When the reaction Al(CH3)3(g) + NH2* → NH(Al(CH3)2)* + CH4(g) (exchange with a surface group; the two bonds swap partners) at a surface Ga atom on otherwise H-covered GaN(0001) (H on three top atoms in four, a neighbouring Ga bears H, 1.05 nm² cell) is calculated with r2SCAN+rVV10 (remark: other bonds change too; the surface rearranged as it relaxed), the Bader partial charge of the reacting nitrogen atom at the transition state is -1.63 e, the Bader partial charge of the reacting hydrogen atom at the transition state is 0.33 e, the Bader partial charge of the reacting aluminum atom at the transition state is 2.42 e and the Bader partial charge of the reacting carbon atom at the transition state is -0.61 e. When the reaction In(CH3)3(g) + H* → In(CH3)2* + CH4(g) (exchange with a surface group; the molecule's C atom bonds to the surface group's H atom, and the rest of the molecule stays on the surface) at a surface N adatom on H-passivated InN(0001) (2×2) surface with N adatoms (A = 1.30 nm² per surface cell) is calculated with r2SCAN+rVV10, the Bader partial charge of the reacting nitrogen atom at the transition state is -1.48 e, the Bader partial charge of the reacting hydrogen atom at the transition state is 0.35 e, the Bader partial charge of the reacting indium atom at the transition state is 1.34 e and the Bader partial charge of the reacting carbon atom at the transition state is -0.40 e. We ran r2SCAN+rVV10 on the reaction Al(CH3)3(g) + H* → Al(CH3)2* + CH4(g) (exchange with a surface group; the molecule's C atom bonds to the surface group's H atom, and the rest of the molecule stays on the surface) at a surface N atom on H-covered AlN(000-1) (H on three top atoms in four, 1.00 nm² cell) and found that its Bader partial charge of the reacting nitrogen atom at the transition state is -2.33 e, its Bader partial charge of the reacting hydrogen atom at the transition state is 0.33 e, its Bader partial charge of the reacting aluminum atom at the transition state is 2.42 e and its Bader partial charge of the reacting carbon atom at the transition state is -0.51 e. When the reaction [C6H6N]* + Ru(tmm)(CO)3 → [C6H6N]Ru(tmm)(CO)2* + CO (Ru(tmm)(CO)3 = tricarbonyl(trimethylenemethane)ruthenium) at a full inhibitor layer of aniline (bound by aniline + OH* → C6H6N* + H2O; 2.3 per nm²), less one molecule per cell, on m-ZrO2(-111) hydroxylated with 4.5 bridging OH nm⁻² (A = 1.33 nm² per cell) is calculated with r2SCAN+rVV10 (remark: an unconfirmed saddle), the atoms-in-molecules (AIM) charge of the reacting N atom at the transition state is -1.28 e, the atoms-in-molecules (AIM) charge of the reacting Ru atom at the transition state is 0.84 e and the atoms-in-molecules (AIM) charge of the reacting C atom at the transition state is 1.05 e. We ran r2SCAN+rVV10 on the reaction N-H* + AlMe2Cl → N-AlMeCl* + CH4 (first ligand exchange) on β-Si3N4(0001) with 6.0 NH2 and 6.0 NH per nm² (1.50 nm² cell) and found that its Bader partial charge of the reacting nitrogen atom at the transition state is -1.88 e, its Bader partial charge of the reacting hydrogen atom at the transition state is 0.34 e, its Bader partial charge of the reacting aluminum atom at the transition state is 2.45 e and its Bader partial charge of the reacting carbon atom at the transition state is -0.59 e. When the reaction [C5H15N2Si]* + Ru(tmm)(CO)3 → [C5H15N2Si]Ru(tmm)(CO)2* + CO (Ru(tmm)(CO)3 = tricarbonyl(trimethylenemethane)ruthenium) at a full inhibitor layer of tris(dimethylamino)(methyl)silane (bound by SiMe(NMe2)3 + H* → SiC5H15N2* + C2H7N; 1.4 per nm²) on amorphous SiO2 with 4.1 OH per nm² (1.45 nm² cell) is calculated with r2SCAN+rVV10 (remark: an unconfirmed saddle; one patch of a glass that a learned potential made; the slab has a lower form), the atoms-in-molecules (AIM) charge of the reacting N atom at the transition state is -1.46 e, the atoms-in-molecules (AIM) charge of the reacting Ru atom at the transition state is 0.86 e and the atoms-in-molecules (AIM) charge of the reacting C atom at the transition state is 1.11 e. When the reaction [C6H5N]H* + Hf(OtBu)4 → [C6H5N]Hf(OtBu)3* + tBuOH (Hf(OtBu)4 = tetrakis(tert-butoxo)hafnium) at a full inhibitor layer of aniline (bound by aniline → C6H6N* + ½ H2; 1.9 per nm²) on bare ruthenium(0001) (A = 1.57 nm² per cell) is calculated with r2SCAN+rVV10, the atoms-in-molecules (AIM) charge of the reacting N atom at the transition state is -1.34 e, the atoms-in-molecules (AIM) charge of the reacting H atom at the transition state is 0.56 e, the atoms-in-molecules (AIM) charge of the reacting Hf atom at the transition state is 2.64 e and the atoms-in-molecules (AIM) charge of the reacting O atom at the transition state is -1.23 e. When the reaction Mo(MeCp)(CO)2(NO) → O* + C8H7MoNO2* (Mo(MeCp)(CO)2(NO) = dicarbonyl(methylcyclopentadienyl)(nitrosyl)molybdenum) at a full inhibitor layer of acetylacetone (enol) (bound by Hacac → C5H7O2* + ½ H2; 3.3 per nm²) on bare molybdenum(110) (A = 1.54 nm² per cell) is calculated with r2SCAN+rVV10 (remark: the inhibitors move aside, over an unknown barrier), the atoms-in-molecules (AIM) charge of the reacting N atom at the transition state is -0.85 e and the atoms-in-molecules (AIM) charge of the reacting O atom at the transition state is -0.87 e. We ran r2SCAN+rVV10 on the reaction N-H* + MoCl5 → N-MoCl4* + HCl at a full inhibitor layer of (dimethylamino)trimethylsilane (bound by SiMe3(NMe2) + H* → SiC3H9* + C2H7N; 2.5 per nm²), less one molecule per cell, on a-Si2N2O (NH2: 1.7 nm⁻², OH: 3.4 nm⁻², NH: 3.4 nm⁻²) (A = 1.18 nm² per cell) (remark: one patch of a glass that a learned potential made; the slab has a lower form) and found that its atoms-in-molecules (AIM) charge of the reacting N atom at the transition state is -1.53 e, its atoms-in-molecules (AIM) charge of the reacting H atom at the transition state is 0.44 e, its atoms-in-molecules (AIM) charge of the reacting Mo atom at the transition state is 2.06 e and its atoms-in-molecules (AIM) charge of the reacting Cl atom at the transition state is -0.60 e. We ran r2SCAN+rVV10 on the reaction [C6H4N3]* + Mo(CO)6 → [C6H4N3]Mo(CO)5* + CO at a full inhibitor layer of benzotriazole (bound by benzotriazole + OH* → C6H4N3* + H2O; 3.6 per nm²), less one molecule per cell, on amorphous Al2O3 film surface with an areal OH density of 7.2/nm² (A = 1.11 nm² per cell) (remark: an unconfirmed saddle; one patch of a glass that a learned potential made; the slab has a lower form) and found that its atoms-in-molecules (AIM) charge of the reacting N atom at the transition state is -0.67 e, its atoms-in-molecules (AIM) charge of the reacting Mo atom at the transition state is 1.46 e and its atoms-in-molecules (AIM) charge of the reacting C atom at the transition state is 1.12 e.